Calculated properties

Calculations on Bi-site Ge in tetragonal BiLi (P4/mmm) (1 of 16 replaced) with DFT-PBEsol yield a DOS within ~0.4 eV of EF of 0.335 states/eV per atom.
With DFT-HSE06, we obtain for a neutral Cu self-interstitial in monoclinic CuAg2Au5 (C2/m) (simulation box of 32 atoms) a DOS within ~0.4 eV of EF of 0.245 states/eV per atom.
With DFT-HSE06, we obtain for orthorhombic Ru3Co2Ir4 (Immm) a DOS within ~0.4 eV of EF of 0.638 states/eV per atom.
Calculations on a neutral As-on-Sn antisite defect in hexagonal Sn3Y10As3 (P-62m) (simulation box of 32 atoms) with DFT-r2SCAN yield a DOS within ~0.4 eV of EF of 0.672 states/eV per atom.
With DFT-PBEsol, we obtain for tetragonal AgNi4La2Si3 (P-4m2) a DOS within ~0.4 eV of EF of 0.701 states/eV per atom.
With DFT-PBEsol, we obtain for a neutral Cu vacancy in hexagonal Cu3Pd (P63/mmc) (simulation box of 24 atoms) (remark: doubtful) a DOS within ~0.4 eV of EF of 0.372 states/eV per atom.
With DFT (LDA), we obtain for tetragonal RuNb5 (P4/mmm) a DOS within ~0.4 eV of EF of 0.846 states/eV per atom.
Calculations on orthorhombic Ga2Zn2Cu7 (Imm2) with DFT (LDA) yield a DOS within ~0.4 eV of EF of 0.269 states/eV per atom.